Compound	Space group	Functional	Formation energy per atom [eV/atom]
Ti4BC2	Cmcm	DFT (r2SCAN)	-0.81
MnCr2SnO6	R3, #146	r2SCAN+U	-2.15
CsCuMnSe3	P2_1/m, #11	r2SCAN+rVV10	-0.81
CaNpZrO6	P-31c, #163	r2SCAN+U	-3.32
Hf3Ru4Al	R-3m, #166	DFT (r2SCAN)	-0.85
CaNbVIr2	I-4m2, #119	DFT (r2SCAN)	-0.50
Na3PmEr2S6	C2/m, #12	DFT (r2SCAN)	-2.13
Na2Mg2AsP	P4mm, #99	DFT (r2SCAN)	-0.78